{"compound": "MoN", "space_group": "P6₃/mmc", "method": "AM05", "near-Fermi-level density of states (DOS, window half-width ≈ 0.4 eV) [states/eV per atom]": 0.450}
{"compound": "ZrMoGe (001)", "space_group": "Pnma", "system": "16.6 Å thin film", "method": "HSE06 hybrid DFT", "workfunction [eV]": 4.21}
{"compound": "Pt₂AgGa", "space_group": "P4/mmm", "system": "Ge on the Ga site, 1/8 substitution", "method": "r2SCAN meta-GGA", "near-Fermi-level density of states (DOS, window half-width ≈ 0.4 eV) [states/eV per atom]": 0.246}
{"compound": "Mg7PTe8", "space_group": "Cm", "system": "far pair", "method": "r2SCAN meta-GGA", "calculated largest spacing between adjacent energy levels near the Fermi level [eV]": 0.622, "calculated HOMO-LUMO gap [eV]": 0.622}